Calculated properties

| Formula | System | Theory | Remark | Result |
|---|---|---|---|---|
| amorphous InGaZnO4 with a low mass density of 5.53 g cm⁻³ | O atom (bonded to 2 In and 1 Ga; 2.69 Å from the defect) at an O vacancy holding one H (charge -1; as H on metal; the missing O was bonded to 3 In and 1 Zn; nearest metals In at 1.7 Å, Zn at 2.0 Å, In at 2.5 Å, In at 2.7 Å and In at 2.8 Å) | LAK on r²SCAN geometries | such values missed their lab check; a learned potential made the glass; it may ionize in a larger cell; metals trap two of the electrons, and in HSE06 such forms are almost never as stable as charge +1 | NQCC C_Q for ¹⁷O 4.72 MHz |
| amorphous In-Ga-Zn oxide (In:Ga:Zn = 1:1:4) | O atom (bonded to 1 Ga and 3 Zn; 3.52 Å from the defect) at interstitial H (charge +1; as a hydroxyl; nearest metals Zn at 2.5 Å, Zn at 2.5 Å, In at 2.6 Å, Zn at 2.7 Å and In at 2.7 Å) | r2SCAN | such values missed their lab check; a learned potential made the glass; includes a lasting rearrangement of the glass | NQCC C_Q for ¹⁷O -3.88 MHz; asymmetry parameter η of the electric field gradient tensor 0.85 |
| a-InGaO (In:Ga = 3:1) | O atom (bonded to 3 In and 1 Ga at 1.85 to 2.32 Å), quenched structure 4, no defects | r2SCAN | such values missed their lab check; a learned potential made the glass | NQCC C_Q for ¹⁷O -2.52 MHz; asymmetry parameter η of the electric field gradient tensor 0.54 |
| non-crystalline In–Ga–Zn oxide with [In]:[Ga]:[Zn] = 2:1:1 | O atom (bonded to 2 In and 1 Ga; 2.94 Å from the defect) at an O vacancy (charge +2; the missing O was bonded to 1 In and 2 Ga; nearest metals Ga at 2.3 Å, In at 2.5 Å, Ga at 2.6 Å, In at 3.1 Å and In at 3.6 Å) | LAK on r²SCAN geometries | such values missed their lab check; a learned potential made the glass | NQCC C_Q for ¹⁷O 3.30 MHz |